DFT results

DFT-r2SCAN predicts that TiAg intermetallic [Pmma] ((010) plane strained biaxially by +2.4%, remaining dimensions unchanged) (remark: doubtful) has an energy difference ΔE with respect to the unstrained lattice of 14.37 meV/atom. CHGNet 0.3.0 (machine-learned potential) predicts that ilmenite MgTiO₃ (-3.6% uniaxial strain parallel to [1-100]) has an energy difference ΔE with respect to the unstrained lattice of 8.010 meV/atom and a σ (uniaxial, tension positive) of -6.827 GPa. GFN1-xTB (tight binding) predicts that Pb3SnSe3Te [R3m] (-3% biaxial strain in the (0001) plane, other dimensions held) has an energy difference ΔE with respect to the unstrained lattice of 31.50 meV/atom and a ⟨σ∥⟩ (tension positive) of -6.764 GPa. DFT-PBEsol predicts that β-Al₂TiO₅ [Cmcm] (+2.4% [010] uniaxial strain, lateral dimensions fixed) has an energy difference ΔE with respect to the unstrained lattice of 5.913 meV/atom and a σ (uniaxial, tension positive) of 7.652 GPa. PET-OMat-S (machine-learned potential) predicts that zinc selenide (ZnSe) [R3m] (ε_biax = -1% in the (0001) plane) has an energy difference ΔE with respect to the unstrained lattice of 1.837 meV/atom and a ⟨σ∥⟩ (tension positive) of -1.237 GPa. DFT-r2SCAN predicts that Rh2O3(II)-type In₂O₃ (ε_biax = +4.5% in the (001) plane) has an energy difference ΔE with respect to the unstrained lattice of 43.67 meV/atom and a ⟨σ∥⟩ (tension positive) of 11.90 GPa. DFT-HSE06 predicts that A15 V3Au [Pm-3n] (+1.2% biaxial strain in the (001) plane) has an energy difference ΔE with respect to the unstrained lattice of 6.150 meV/atom and a ⟨σ∥⟩ (tension positive) of 5.747 GPa. vdW-DF2 predicts that AuPS2 [Pm] (+1% biaxial strain in the (100) plane) has an energy difference ΔE with respect to the unstrained lattice of 1.419 meV/atom and a ⟨σ∥⟩ (tension positive) of 0.941 GPa.